Computed values

Mg4FePt5Pd4 (#9) (far configuration) was studied in r2SCAN, where its shortest Fe–Fe distance equals 4.690 Å.
Within r2SCAN, FeCo11Ni3Cu3 (#8) (closely spaced impurity pair) is found to have a shortest Fe–Fe distance of 2.633 Å.